AuGa(001) (space group Pnma), film thickness 6.5 Å by DFT (PBE) → E_vac − EF 4.03 eV
CaSc2CO2 (space group I4/mmm), neutral missing C atom (v_C), 30-atom cell, μi = μi(pure element) by SevenNet-l3i5 (machine-learned potential) → E_form 1.49 eV
HfTiO4 (space group P21212) by DFT (PBEsol) → V/N 11.2 Å³ per atom
Al2AsSb (space group R3m) by DFT (PBEsol) → V/N 26.0 Å³ per atom
Li4ClF3 (space group Pm-3m) by r2SCAN meta-GGA → V/N 10.6 Å³ per atom
L10 PtZn(110), film thickness 12.2 Å by DFT (PBE) (remark: doubtful) → mean density of states in a window of roughly ±0.2 eV centred on EF 0.255 states/eV per atom
AlN (space group F-43m), Fe substituting for Al, 1 in 27 by r2SCAN meta-GGA → total magnetic moment per cell 5 μB, largest on-site spin moment 3.857 μB
Cs3SnPb2Br9 (space group P-3m1) by DFT (PBEsol) → V/N 39.6 Å³ per atom
In3NPAs(11-20) (space group P3m1), film thickness 4.0 Å by DFT (PBE) → mean NN distance 2.317 Å, slab thickness d between the centres of the outermost atoms 3.147 Å, smallest interatomic separation 2.082 Å
BaSrZr2O6 (space group I-42m), (100) surface, 5.9 Å film by PET-OMAD-S (machine-learned potential) → surface energy per unit area 1.01 J m⁻²
GaAlN2 (space group R3m), substitutional Sn impurity at the Ga site (Sn_Ga) (site 2 of 4), Sn doping level: 8.33% by r2SCAN meta-GGA → a-axis lattice constant 3.152 Å, c-axis length 61.90 Å, avg. dopant–NN distance (4 neighbors) 2.083 Å, per-atom volume change ΔV/V0 1.797 %
SiSn (space group P1), neutral interstitial Sn (Sn_i), Si-rich case, periodic cell with 24 atoms by DFT (PBEsol) (remark: doubtful) → E_form 1.34 eV
HgZn2SeTe2(100) (space group Imm2), film thickness 4.3 Å by DFT (PBE) → ionization potential (IP) 5.22 eV
CsRbPdCl6 (space group F-43m) by r2SCAN meta-GGA (remark: doubtful: it includes the strain energy of another functional's geometry) → mixing energy relative to Rb2PdCl6 and Cs2PdCl6 in the Fm-3m structure 3.605 meV atom⁻¹
HfNbCN (space group R3m), neutral Nb vacancy, 28-atom cell, from the pure elements by LAK (remark: doubtful: it includes the strain energy of another functional's geometry) → E_form 2.57 eV
carbon (space group Fd-3m), substitutional Ge (Ge_C), 1-in-54 replacement by DFT (PBE) (remark: doubtful: it includes the strain energy of another functional's geometry) → substitution energy 7.13 eV
face-centered cubic iridium(110), film thickness 16.3 Å by r2SCAN meta-GGA → mean NN distance 2.660 Å, slab thickness d between the centres of the outermost atoms 14.72 Å, smallest interatomic separation 2.612 Å
SiCO4(110) (space group C2221), film thickness 4.4 Å by DFT (PBEsol) → mean NN distance 1.435 Å, slab thickness d between the centres of the outermost atoms 2.265 Å, smallest interatomic separation 1.370 Å
indium monobromide (space group Cmcm), 2D sheet, 3-layer slab by SCAN → electron affinity (EA) 3.10 eV
TiRuO4(100) (space group Cmmm), film thickness 9.7 Å by PBEsol+U → E_vac − EF 5.82 eV
ScSbSe2Te (space group R3m), neutral Se-on-Te antisite (Se_Te) (next to 3 Sb), supercell of 30 atoms by PBE+D3(BJ) → mean density of states in a window of roughly ±0.4 eV centred on EF 0.180 states/eV per atom
Cs2Pb2IBr5 (space group I4/mmm) by PET-OMAD-S+D3(BJ) (machine-learned potential) → V/N 40.1 Å³ per atom
GeFe2O4 (space group I41/amd), substitutional Sb impurity at the Ge site (Sb_Ge), 1-in-4 replacement by MS2 (remark: doubtful: it includes the strain energy of another functional's geometry) → substitution energy 2.06 eV
PtCo2Ni (space group P3m1) by SCAN → mean density of states in a window of roughly ±0.4 eV centred on EF 0.755 states/eV per atom, degree of spin polarisation around EF -61.04 %, largest on-site spin moment 1.981 μB
PtInAl (space group I-4m2), neutral Pt-on-In antisite (Pt_In), +3.6% biaxial strain in the (001) plane, 24-atom supercell by DFT (PBEsol) → mean density of states in a window of roughly ±0.4 eV centred on EF 0.398 states/eV per atom
Ga5AlN6 (space group Cm), substitutional P impurity at the N site (P_N) (site 3 of 6), 1-in-18 replacement by HSE06@PBE → calculated widest gap in the density of states around EF 2.884 eV, calculated HOMO-LUMO energy gap ΔEHL 2.884 eV
Ta2CN (space group Pmma), substitutional H impurity at the N site (H_N), 1-in-8 replacement by r2SCAN meta-GGA → substitution energy 3.53 eV
W3MoSi8(010) (space group Cmmm), film thickness 7.9 Å by r2SCAN meta-GGA → E_vac − EF 4.62 eV
Ta3CN2(010) (space group Amm2), film thickness 13.7 Å by DFT (PBEsol) → mean NN distance 2.057 Å, slab thickness d between the centres of the outermost atoms 12.77 Å, smallest interatomic separation 1.976 Å
Sc3AlIn2N6 (space group C2/m) by r2SCAN meta-GGA → E_form -1.24 eV per atom
HfZrTiN3 (space group P3m1), neutral Zr-on-Ti antisite, 24-atom cell by DFT (PBEsol) → mean density of states in a window of roughly ±0.4 eV centred on EF 0.328 states/eV per atom
zincblende indium monoantimonide(110), film thickness 6.9 Å by HSE06 hybrid DFT → electron affinity (EA) 4.25 eV [observed: electron affinity 4.59 eV (single crystal, (110) face, photoelectric threshold minus gap)]